{"compound": "h-boron nitride", "system": "Si at the B position next to O at the N position (Si_B–O_N), at the measured lattice, charge +1, spin 1/2, about Cs symmetry, nucleus: B with 3 N at 1.44 to 1.46 Å, 3.13 Å from the atom with the most spin", "method": "HSE06", "quadrupole coupling eQVzz/h of ¹¹B [MHz]": 3.74, "field-gradient asymmetry η": 0.04, "net spin on the atom (in its Voronoi cell) [electrons]": 0.020, "net p spin on the atom (in its PAW sphere) [electrons]": -0.003}